{"formula": "K2PbSnCl6", "sg": "R3", "xc": "r²SCAN+rVV10+SOC", "electron band mass [m0]": 1.10}
{"formula": "CuGa3P2Se2", "sg": "No. 115", "xc": "DFT (LDA)", "electron band mass [m0]": 0.06}
{"formula": "ordered Ga0.5Al0.5BN2", "sg": "No. 160", "xc": "mBEEF", "electron band mass [m0]": 0.42}
{"formula": "ordered BaAl0.5Ga1.5O4", "sg": "No. 1", "xc": "DFT (r2SCAN)", "electron band mass [m0]": 0.40}
{"formula": "Li3SiF7", "sg": "No. 8", "xc": "DFT (LDA)", "electron band mass [m0]": 0.75}
{"formula": "FrLaS2", "sg": "No. 194", "xc": "DFT-PBEsol", "electron band mass [m0]": 0.57}
{"formula": "MgCu2GeSeTe3", "sg": "Cm", "xc": "M11-L", "electron band mass [m0]": 0.40}
{"formula": "KLi5F6", "sg": "No. 12", "xc": "mBJ", "electron band mass [m0]": 0.81}
{"formula": "Sr2CdB2O6", "sg": "No. 12", "xc": "DFT (r2SCAN)", "electron band mass [m0]": 0.46}
{"formula": "ordered MgSn0.5Ge0.5As1.5P0.5", "sg": "No. 1", "xc": "DFT-PBEsol", "electron band mass [m0]": 0.08}
{"formula": "LiTaSe2", "sg": "No. 187", "xc": "DFT-PBEsol", "electron band mass [m0]": 0.53}
{"formula": "CsNaS", "sg": "No. 131", "xc": "GAM", "electron band mass [m0]": 0.33}
{"formula": "LiZnAs", "sg": "P63mc", "xc": "DFT (r2SCAN)", "remark": "doubtful: two programs disagree under PBEsol", "electron band mass [m0]": 0.13}
{"formula": "GaBNAs", "sg": "No. 187", "xc": "r²SCAN+D3(BJ)", "electron band mass [m0]": 0.10}
{"formula": "NaZn2AlS4", "sg": "I-42m", "xc": "DFT-PBEsol", "electron band mass [m0]": 0.22}
{"formula": "SnTiO3", "sg": "No. 11", "xc": "mBJ", "remark": "doubtful", "electron band mass [m0]": 2.87}
{"formula": "CsRb2Br3F6", "sg": "No. 12", "xc": "mBEEF", "electron band mass [m0]": 1.10}
{"formula": "Si2STe3", "sg": "Cm", "xc": "r²SCAN+rVV10", "electron band mass [m0]": 0.52}
{"formula": "SrMgSe2", "sg": "R3m", "xc": "DFT (r2SCAN)", "remark": "doubtful", "electron band mass [m0]": 0.86}
{"formula": "In5As3S2O", "sg": "No. 25", "xc": "HSE12", "electron band mass [m0]": 0.12}
{"formula": "TiMn2O6", "sg": "No. 162", "xc": "DFT (r2SCAN)", "remark": "not the ground state", "electron band mass [m0]": 0.89}
{"formula": "LiTiRhPb", "sg": "F-43m", "xc": "WC", "electron band mass [m0]": 1.01}
{"formula": "ordered ZnSe0.6Te0.4", "sg": "No. 160", "xc": "optB86b-vdW", "electron band mass [m0]": 0.08}
{"formula": "NaRa2O6Br", "sg": "Fm-3m", "xc": "r²SCAN+D3(BJ)", "electron band mass [m0]": 0.47}